Calculated properties

[rev-vdW-DF2] Mo(CH3)Cp2Cl adsorbed on Mo(110) (remark: this method missed its lab check; some starts fell apart, so it may be short-lived): ΔE_f [Mo(s), CH4(g), HCl(g), H2(g) reference] = 6.54 eV
[harmonic transition-state theory on optB88-vdW//rev-vdW-DF2] reaction cyclo[CH(CH(CH3)2)CH2CH2CH(CH3)CH2CH2]* → cyclo[C(CH(CH3)2)CH2CH2CH(CH3)CH2CH2]* + H* on Ru(0001) (remark: the same calculation in rev-vdW-DF2 missed its lab check on barriers): log10(k_f/s⁻¹) at 200 °C = 2.5, log10(k_f/s⁻¹) at 300 °C = 4.3, log10(k_f/s⁻¹) at 400 °C = 5.6, log10 of the reverse rate constant in s⁻¹ at 300 °C, per site at unit coverages = 7.2, log10 of the reactive sticking probability at 300 °C = -1.7
[r2SCAN meta-GGA] amorphous In-Ga-Zn oxide (In:Ga:Zn = 2:1:2), Zn atom (bonded to 5 O; 2.95 Å from the defect) at an O vacancy holding one H (charge +1; as H on metal; the missing O was bonded to 2 Ga and 1 Zn; nearest metals Ga at 1.8 Å, Zn at 2.1 Å, Ga at 2.3 Å, Zn at 2.9 Å and In at 3.2 Å) (remark: not checked against measurements; a learned potential made the glass; without the cell's charged background, about 0.2 eV higher per unit of positive charge; with the core hole its sign may differ): Zn 1s XPS binding energy shift (initial-state approximation) referenced to the mean of all Zn sites in the defect-free film = 0.12 eV, initial-state Zn 1s core-level shift (CLS) from the same atom's binding energy in the pristine structure = -0.19 eV
[ωB97M-V/SMD//B3LYP-D4 with 12 explicit outer waters plus a DLPNO-CCSD(T) correction found without them] [Pb(NH3)5]²⁺(aq) + NH3(aq) ⇌ [Pb(NH3)6]²⁺(aq) (remark: the same calculation in ωB97M-V/SMD missed its lab check; the method's mean absolute error on like measurements is 2.3 log units; a species often fell apart among outer waters): decadic logarithm of the complexation constant at 25 °C = -3.4
[r2SCAN + T-matrix and Boltzmann transport] cubic diamond (carbon), Si in an interstitial position (Si_i), charge -1, 1 unpaired electron, no free-carrier scattering (remark: this method missed its lab check on dopants that give free carriers; leaves out scattering by the defect's spin or reorientation): lattice thermal conductivity at 300 K for a defect concentration of 1 × 10¹⁷ cm⁻³ = 2320 W m-1 K-1, phononic thermal conductivity at 300 K with 1 × 10¹⁸ defects per cubic centimeter = 2150 W m-1 K-1, lattice thermal conductivity (LTC) with 1 × 10^19 defects/cm^3 at T = 300 K = 1420 W m-1 K-1, κ_latt(300 K) at a defect concentration of 1×10²⁰ cm⁻³ = 557 W m-1 K-1
[CCSD(T)//ωB97X-D3(BJ)] RhFCl⁺ + Cl + 2e⁻ channel in electron ionization of gaseous RhFCl2 (remark: not checked against measurements; a ground state's spin is unsure): thermodynamic threshold energy at 0 K = 12.57 eV
[r2SCAN meta-GGA] amorphous indium-zinc oxide (1:3 In:Zn), O atom (bonded to 4 Zn; 2.80 Å from the defect) at an O vacancy (charge 0; the missing O was bonded to 1 In and 3 Zn; nearest metals Zn at 1.7 Å, In at 1.9 Å, Zn at 2.1 Å, Zn at 2.4 Å and Zn at 3.2 Å) (remark: not checked against measurements; a learned potential made the glass; it may ionize in a larger cell; with the core hole its sign may differ): O 1s XPS binding energy shift (initial-state approximation) referenced to the mean of all O sites in the defect-free film = -0.01 eV, initial-state O 1s core-level shift (CLS) from the same atom's binding energy in the pristine structure = 0.18 eV
[ωB97M-V//ωB97X-D3(BJ)] gas-phase dissociative electron attachment e⁻ + Cu(nacnac)(NH3) → Cu(NH3)⁻ + nacnac, nacnac: N,N'-dimethyl-2,4-pentanediiminato (remark: not checked against measurements): thermodynamic threshold energy at 0 K = 3.48 eV
[ωB97M-V/SMD//B3LYP-D4] cleavage of the Ge–Ge bond in the Ge cluster model GeH(GeH3)F-GeH3 by aqueous HF2⁻, 3 further explicit waters, etchant at 1 mol/L, associative path (remark: this method missed its lab check; ωB97M-V's barriers for Ge and SiGe are far above those from measured etch rates): Gibbs free energy barrier at 25 °C (largest rise from the reactants or any preceding minimum) = 137.5 kJ/mol, log₁₀(k_TST/s⁻¹) per bond (25 °C, [etchant] = 1 M) = -11.3, log10 of the dilute-limit bimolecular TST rate constant per bond in M⁻¹ s⁻¹ at 25 °C = -11.3
[HSE06 on r2SCAN+rVV10 geometries] monoclinic ZrO2 (P21/c) alloyed with Ge at 6.25% of the metal sites, clamped to the polar phase's (111) plane at 0% biaxial strain, in its own lowest orientation, one quasi-random Zr30Ge2O64 cell (remark: not checked against measurements; the monoclinic phase is strongly distorted): film energy relative to the polar orthorhombic phase (Pca2_1) film = -3.1 meV per formula unit
[HSE06 hybrid DFT] wurtzite gallium mononitride, N self-interstitial (N_i), in its lowest form at each charge (remark: not checked against measurements): minimum principal component of the elastic dipole tensor for q = 0 (positive = expansive) = 10.4 eV, intermediate principal elastic dipole component, charge 0 (sign convention: positive = expansive) = 12.0 eV, maximum eigenvalue of the elastic dipole tensor P_ij for q = 0 (positive = expansive) = 22.5 eV
[r2SCAN+rVV10] AlOF in amorphous form, reaction Al* + 3 F* + C2H6(g) → Al vacancy + AlF2(C2H5)(g) + HF(g) at a top Al atom (originally bonded to 4 F and 2 O), in a rebuilt form of the surface, 1.39 nm² cell (remark: this method missed its lab check on which materials etch; one site of one small amorphous model): ΔE_rxn per atom removed (overall reaction) = 7.45 eV
[B2GP-PLYP-D3(BJ)//ωB97X-D3(BJ)] gas-phase dissociation GeMe(NMe2) → Ge(NMe2) + CH3 (remark: not checked against measurements): D_0 = 2.65 eV
[HSE06+D3(BJ)//r2SCAN+rVV10] Ru_2 on clean MgO(100), lowest form found, unreacted with the surface (remark: the same calculation in r2SCAN+rVV10 missed its lab check): energy per atom to break the cluster up completely into isolated adatoms on the surface = 1.06 eV, detachment energy of one atom to an isolated adatom = 2.13 eV, E_b = (E_slab + n E_atom − E_cluster/slab)/n = 2.36 eV
[r2SCAN+rVV10//rev-vdW-DF2] reaction Mo((CH3)3CN)N* → Mo((CH3)3CN)* + N* on Mo/N-terminated β-Mo2N(001) (remark: the same calculation in rev-vdW-DF2 missed its lab check; the program warned about an electronic state): E_a from the adsorbed reactant = 1.13 eV
[r2SCAN+rVV10] bare NiAl(110), surface Al atom (bonded to 6 Ni and 2 Al, and to O of the adsorbate; 0.2 Å above the adsorbate-free surface's top heavy atom) beside intact adsorbed acetic acid, coverage 1.08 per nm² (remark: at best metastable, as a reacted form is lower): length of the shortest aluminum–nickel bond = 2.51 Å, longest Al–Ni bond = 2.70 Å, minimum bond distance r_min(Al–Al) = 2.87 Å, longest Al–Al bond length = 2.89 Å, substrate–adsorbate bond distance d(Al–O) = 1.93 Å
[HSE06 hybrid DFT] •Si≡C3 defect near the SiO2/4H-SiC(11-20) interface, 0.8 Å into the 4H-SiC from interface 1 (remark: one site in one model; this method failed its lab check): fixed-geometry 0 → -1 level above the valence-band edge of 4H-SiC = 3.44 eV, lattice relaxation energy following the vertical 0 → -1 transition = 0.61 eV, fixed-geometry -1 → 0 level above the valence-band edge of 4H-SiC = 2.02 eV, lattice relaxation energy following the vertical -1 → 0 transition = 0.81 eV, mass-weighted atomic displacement on charge capture or emission, ΔQ (0/-1) = 1.7 amu^½ Å
[LAK] CaSn3 (Pm-3m), r2SCAN structure (remark: the lattice has imaginary phonons at 295 K in one or more functionals): areal ballistic conductance for transport normal to the (001) plane = 0.410 ×10¹⁵ S/m², areal ballistic conductance for transport normal to the (110) plane = 0.413 ×10¹⁵ S/m², areal ballistic conductance for transport normal to the (111) plane = 0.407 ×10¹⁵ S/m²
[r2SCAN meta-GGA] amorphous indium-gallium oxide (1:1 In:Ga), O atom (bonded to 3 In; 3.51 Å from the defect) at an O vacancy (charge 0; the missing O was bonded to 3 In; nearest metals In at 1.7 Å, In at 1.9 Å, In at 2.6 Å, Ga at 3.4 Å and Ga at 3.5 Å) (remark: not checked against measurements; a learned potential made the glass; with the core hole its sign may differ): O 1s XPS binding energy shift (initial-state approximation) referenced to the mean of all O sites in the defect-free film = -0.13 eV, initial-state O 1s core-level shift (CLS) from the same atom's binding energy in the pristine structure = 0.01 eV
[transition-state theory on r2SCAN+rVV10] amorphous Si3N4 with 4.3 NH2 and 4.3 NH per nm², reaction CHO2* + H2 → HCOOH + H* at a full inhibitor layer of HCOOH (bound by HCOOH + NH2* → CHO2* + NH3; 4.3 per nm²), 1.16 nm² cell, gas at 10 Pa (remark: this method missed its lab check on layers' densities and losses; its edge-sharing tetrahedra may be unusually reactive; one patch of a glass that a learned potential made; the loss may only thin the layer; the slab has a lower form): log10 of the site-normalized net reaction rate in s⁻¹ at 150 °C, with competing channels neglected = -20.8, log10 of the site-normalized net reaction rate in s⁻¹ at 250 °C, with competing channels neglected = -16.4, log10 of the site-normalized net reaction rate in s⁻¹ at 350 °C, with competing channels neglected = -13.4, log10 of the site-normalized net reaction rate in s⁻¹ at 450 °C, with competing channels neglected = -11.2
[GGA-PBEsol] TiO2 (rutile), (101) film at -3% biaxial strain, space group P21/c, the ideal rutile cell's axes (remark: the same calculation in r2SCAN+rVV10 missed its lab check; r2SCAN+rVV10 missed a lab check of how strain shifts anatase's soft mode; undoped rutile TiO2 comes out much too soft): polar soft-mode frequency ω_SM along a = 87 cm-1, soft TO mode frequency for E ∥ b = 75 cm-1, soft-mode frequency (E ∥ c) = 87 cm-1, relative weight of the soft mode in the phonon part of the permittivity (E ∥ a) = 0.82, proportion of the ionic dielectric response along b arising from the soft phonon = 0.32, ratio of the soft-mode dielectric strength to the ionic permittivity along c = 0.72
[PBEsol + a wind-force scattering model] Nb (Im-3m), jump of one solute Pd atom into a neighboring Nb vacancy, 2.86 Å jump with fractional vector 0.5, 0.5, 0.5 (remark: the same calculation in r2SCAN missed its lab check; its sign is often wrong in transition metals): electromigration wind-force coefficient K, Z*_wind × ρ, with j parallel to the jump vector (negative = force in the direction of electron flow) = 39 μΩ-cm
[transition-state theory with Eckart tunneling on ωB97M-V//ωB97X-D3(BJ)] the gas-phase ligand exchange Al(CH3)2Cl + SiH3N(CH3)2 → Al(N(CH3)2)(CH3)Cl + SiH3CH3 (remark: not checked against measurements; overstated, as the saddle lies below the reactants): common logarithm of the limiting high-pressure reaction probability per collision at 100 °C = -8.7, common logarithm of the limiting high-pressure reaction probability per collision at 200 °C = -8.4, common logarithm of the limiting high-pressure reaction probability per collision at 300 °C = -8.2, common logarithm of the limiting high-pressure reaction probability per collision at 400 °C = -8.0
[r2SCAN meta-GGA] zinc monoxide (P63mc), Fe_Zn at the (10-10) IDB* inversion domain boundary, charge +1: Q_Bader(Fe), site nearest the fault plane = 1.74 e, distance between iron and its closest atom, for Fe on the site nearest the fault plane = 1.892 Å, Bader charge on Fe in the bulk-like region far from the fault = 1.74 e, shortest bond length of Fe in the bulk-like region away from the fault = 1.899 Å